Task: estimate the HSE06 result for interstitial Ni in rhombohedral Bi2Te3 (space group R-3m) (remark: a lower state may be missing; a further charge may be stable; this method missed its lab check).
Answer: lowest stable charge 0.00 e

Q: What does HSE06 give for a Ta_i center in Al7BN8 (space group Cm, monoclinic) (ordered phase of the alloy) (remark: a lower state may be missing; a charge may not be stable; the carriers may be the host's own; a further charge may be stable; this method missed its lab check)?
A: The lowest stable charge is -2 e.

Q: What does HSE06 give for an Ag_i center in bixbyite Sc2O3 (remark: a further charge may be stable; a lower state may be missing; the guest may have taken a host atom's site; this method missed its lab check)?
A: The lowest stable charge is -1 e.

Task: estimate the r2SCAN+rVV10 with HSE06 band edges result for interstitial Mg in GaAlSb2 (space group P-4m2) (an ordered alloy) (remark: a further charge may be stable; a lower state may be missing; the guest may have taken a host atom's site).
Answer: lowest stable charge 0.00 e